Calculated properties

[SevenNet-l3i5 (machine-learned potential)] hexagonal-diamond Ge in P63/mmc, -0.75% biaxial strain in the (0001) plane: lowest optical phonon at the zone centre (negative if imaginary) = 65.01 cm⁻¹
[PET-OMat-S (machine-learned potential)] olivine LiFeAsO4 in Pnma (remark: not the ground state): lowest optical phonon at the zone centre (negative if imaginary) = 44.47 cm⁻¹
[LDA] trigonal SnGeS₄ in P3̄m1: lowest optical phonon at the zone centre (negative if imaginary) = 35.38 cm⁻¹
[LDA] 1T-NiTe2 in P-3m1: lowest optical phonon at the zone centre (negative if imaginary) = 87.77 cm⁻¹
[PET-OMAD-S (machine-learned potential)] GeS in R3m: lowest optical phonon at the zone centre (negative if imaginary) = 116.0 cm⁻¹
[GFN1-xTB (tight binding)] orthorhombic In₅P₂As₃ in Imm2, biaxially strained by +1% in the (010) plane: lowest optical phonon at the zone centre (negative if imaginary) = 20.08 cm⁻¹
[MACE-MPA-0 (machine-learned potential)] orthorhombic PtPdGeSi in Pmn2₁: lowest optical phonon at the zone centre (negative if imaginary) = 52.86 cm⁻¹
[PBE+D3(BJ)] trigonal SnPt₂S₆ in P3̄1m: lowest optical phonon at the zone centre (negative if imaginary) = 82.17 cm⁻¹
[LDA] LiInO2 in P4/nmm: lowest optical phonon at the zone centre (negative if imaginary) = 62.19 cm⁻¹
[r2SCAN] tetragonal Al₃As₂Sb in I4̄m2, biaxially strained by -1% in the (001) plane: lowest optical phonon at the zone centre (negative if imaginary) = 76.59 cm⁻¹, mean electronic relative permittivity = 8.964, long-wavelength refractive index (mean over directions) = 2.994
[MACE-MPA-0 (machine-learned potential)] tetragonal GeSc₂Se₄ in I4̄m2: lowest optical phonon at the zone centre (negative if imaginary) = -30.56 cm⁻¹
[SevenNet-l3i5 (machine-learned potential)] rhombohedral SrTi₂HfO₆ in R32: lowest optical phonon at the zone centre (negative if imaginary) = -199.9 cm⁻¹
[PBEsol] orthorhombic InB₂AlP₄ in Amm2, -1% [001] uniaxial strain: lowest optical phonon at the zone centre (negative if imaginary) = 57.11 cm⁻¹
[PBEsol] KLaTi2O6 in P4/mmm, -1.2% biaxial strain in the (001) plane: lowest optical phonon at the zone centre (negative if imaginary) = 92.21 cm⁻¹, mean electronic relative permittivity = 6.442, long-wavelength refractive index (mean over directions) = 2.538, birefringence (extraordinary less ordinary index) = -0.023
[LDA] wurtzite HgTe: lowest optical phonon at the zone centre (negative if imaginary) = 17.13 cm⁻¹
[LDA] cubic KNbO₃ in Pm3̄m, cell parameters taken from AgNbO₃: lowest optical phonon at the zone centre (negative if imaginary) = -105.6 cm⁻¹